a shorted capacitor of wurtzite AlN (0001) between Pt(111) electrodes (8 cation planes thick, fcc Pt strained to fit the film, abrupt single-domain model, with 1/3 N removed and 1/3 O added for each outermost cation at its top interface, polarized away from the top interface) was studied in LDA on r²SCAN+rVV10 geometries (remark: the same calculation in HSE06 missed its lab check; an electrode reconstructed), where its electron injection barrier at the electrode from which the polarization points away equals 2.99 eV, its electron Schottky barrier height with polarization pointing toward the interface equals 3.07 eV, its hole barrier Φ_h at the interface with negative bound polarization charge equals 1.34 eV and its Schottky barrier for holes Φ_Bp (P toward the contact) equals 1.26 eV.